| Crystal | Case | Functional | Remark | Result |
|---|---|---|---|---|
| gas-phase dissociative ionization e⁻ + In(allyl)Me2 → InMe2 + allyl⁺ + 2 e⁻ | - | PBE0-D3(BJ)//ωB97X-D3(BJ) | not checked against measurements | thermochemical threshold energy at 0 K 10.14 eV |
| gas-phase reaction WCl5 + H2 → WHCl4 + HCl | - | CCSD(T)//PBE0-D3(BJ) | not checked against measurements; spin-orbit coupling is treated only roughly | reaction enthalpy at 298 K 77.3 kJ/mol |
| amorphous Si3N4 with 4.3 NH2 and 4.3 NH per nm² | inhibitor layer of ethanol (bound by EtOH → C2H5O* + H*, opening a bond of the surface), 1.16 nm² cell | HSE06-D3(BJ)//r2SCAN+rVV10 | r2SCAN+rVV10 missed its lab check on layers' densities and losses; one patch of a glass that a learned potential made; sensitive to the site; the slab has a lower form; this layer may not form | reaction energy per added molecule (from 0 to 0.9 per nm²) -1.90 eV |
| bare (110) face of NiAl | N atom (in C6H18N3Si; bonded to 2 C and Si) of reacted SiH(NMe2)3 (split into C6H18N3Si (on Al and Ni) and H (on Ni)), 1.08 nm⁻² coverage | r2SCAN ΔSCF on r2SCAN+rVV10 geometries | its lab check passed, but had no case like this; other products may be lower; the hole is probably overscreened in this small cell | core-level N 1s binding energy (from the Fermi level, calibrated to one measured line) 398.83 eV |
| pristine Cu(111) | Al atom (in C4H13AlN; bonded to 2 H and N, and to 3 Cu of the surface) of reacted AlH3(NEtMe2) (split into C4H13AlN (on Cu) and H (on Cu)), 1.14 nm⁻² coverage | r2SCAN+rVV10 | other products may be lower | shortest bond length Al-H 1.59 Å; longest bond length Al-H 1.77 Å; bond length Al-N 2.06 Å; shortest bond length Al-Cu (to the surface) 2.38 Å; longest bond length Al-Cu (to the surface) 2.76 Å; height above the adsorbate-free surface's top heavy atom 2.1 Å |
| InGaZnO4 (amorphous, low density, 5.24 g/cm³) | Ga atom (bonded to 4 O at 1.81 to 1.86 Å), quenched sample no. 5, free of defects | r2SCAN with semicore states | such values missed their lab check; a learned potential made the glass | quadrupole coupling C_Q of ⁷¹Ga -15.4 MHz |
| SiO2(101) (α-cristobalite, single SiOH: 4.9 nm⁻²) | N atom (in C6H20HfN3O3Sn; bonded to 2 C and Sn; one of 2 alike) of the adsorbed product of the step Hf-O-H* + Sn(NMe2)4 → Hf-O-Sn(NMe2)3* + HNMe2 (earlier: HfCl4 binds at O-H and loses Cl as HCl, then H2O replaces the grafted group's Cl with OH, releasing HCl (three times)), 0.61 nm⁻² coverage | r2SCAN ΔSCF on r2SCAN+rVV10 geometries | its lab check passed, but had no case like this; the product may have lower forms | core-level N 1s binding energy (from the vacuum level of the adsorbate-free surface, calibrated to one measured line) 404.10 eV |
| wz-Al0.75Sc0.25N:Mg,Zr with 2.08% Mg and 2.08% Zr as percentages of all cation sites | fully relaxed, single Al34Sc12ZrMgN48 SQS | PBEsol | the same calculation in r2SCAN+rVV10 missed its lab check | optical permittivity perpendicular to c 5.29; optical permittivity along c 5.57 |